Calculations on the (1 1 0) face of rock-salt tin arsenide (Fm-3m, No. 225) with DFT (r2SCAN) yield a surface formation energy of 0.5 J/m2.

Calculations on the (10-11) face of SrAgBi (P6_3/mmc, No. 194) with r2SCAN+rVV10 yield a surface formation energy of 0.7 J/m2.